Computed values

At the PBE+D3(BJ) level, trigonal MoSeTe [P-3m1, no. 164] (+2% isotropic strain within the (0001) plane) shows an average volume per atom of 23 Å^3/atom.